r²SCAN+rVV10 gives defect chalcopyrite CdIn2Te4 a shear modulus μ of 15 GPa and an elastic modulus of 38 GPa.
r2SCAN predicts that AlNb26S48Ti2 (P-31m, trigonal) has a shear modulus μ of 56 GPa and an elastic modulus of 134 GPa.
r2SCAN gives Ge2LaOs2 (I4/mmm, tetragonal) a shear modulus μ of 69 GPa and an elastic modulus of 177 GPa.
PBEsol predicts that CrB-type BTa has a shear modulus μ of 227 GPa and an elastic modulus of 544 GPa.
r²SCAN+rVV10 predicts that CsAcO2 (P63/mmc) has a shear modulus μ of 27 GPa and an elastic modulus of 72 GPa.
r2SCAN predicts that AgAsCa2Se (P-6m2, hexagonal) has a shear modulus μ of 30 GPa and an elastic modulus of 76 GPa.
r²SCAN+rVV10 predicts that GeNaP (P63mc, hexagonal) has a shear modulus μ of 32 GPa and an elastic modulus of 78 GPa.
r2SCAN gives Co4Ge7Sc4 (I4/mmm, tetragonal) a shear modulus μ of 87 GPa and an elastic modulus of 212 GPa.
r2SCAN predicts that michenerite (BiPdTe) has a shear modulus μ of 30 GPa and an elastic modulus of 81 GPa.
r2SCAN predicts that MoSb2Te (P-1, triclinic) has a shear modulus μ of 31 GPa and an elastic modulus of 76 GPa.
r2SCAN gives Mg2Zn(CN2)3 (R-3c) a shear modulus μ of 29 GPa and an elastic modulus of 81 GPa.
r2SCAN predicts that CoGa3 (P42/mnm, tetragonal) has a shear modulus μ of 71 GPa and an elastic modulus of 176 GPa.
r2SCAN predicts that Na3Ni2O6 (C2/m, monoclinic) has a shear modulus μ of 55 GPa and an elastic modulus of 141 GPa.
r2SCAN gives Ca2Cr2FeO8Ti (Pmn21, orthorhombic) a shear modulus μ of 104 GPa and an elastic modulus of 263 GPa.
r²SCAN+rVV10 predicts that Bi4NiRh (P2/m, monoclinic) has a shear modulus μ of 33 GPa and an elastic modulus of 88 GPa.
r²SCAN+rVV10 gives Ba6NbO18Ru4Tl (P-3m1, trigonal) a shear modulus μ of 44 GPa and an elastic modulus of 110 GPa.